First-principles data

FePt2Au3 [Cm] by SCAN+rVV10 (remark: doubtful: it includes the strain energy of another functional's geometry) → enthalpy of mixing ΔH_mix from the C2/m end members FePt5 and FeAu5 33.48 meV per atom